1. Ti2Re (P-3m1): RPBE adsorption energy of H by RPBE -0.84 eV
2. hexagonal Ni3In(10-10) (P63/mmc): RPBE adsorption energy of H by RPBE -0.43 eV
3. hexagonal PrCuGe(10-11) (P-6m2): RPBE adsorption energy of H by RPBE -0.74 eV, adsorption energy of S by RPBE -2.19 eV, adsorption energy of H less that of S by RPBE 1.45 eV
4. Fe4Pt (I4/m), (310) surface, slab: large: RPBE adsorption energy of H by RPBE -0.53 eV, adsorption energy of N by RPBE -0.75 eV, adsorption energy of H less that of N by RPBE 0.23 eV
5. tetragonal TbNbRu2(0 0 1) (P4/mmm): RPBE adsorption energy of H by RPBE -0.73 eV
6. monoclinic NaTlBi(0 0 1) (C2/m): RPBE (remark: relaxed again to a volume 12% larger than its try's) adsorption energy of H by RPBE 0.72 eV
7. tetragonal Pd3Ge(1 0 1) (I4/mcm): RPBE adsorption energy of H by RPBE -0.38 eV
8. antiperovskite MgCo3C(1 0 0), slab: large: RPBE adsorption energy of H by RPBE -0.45 eV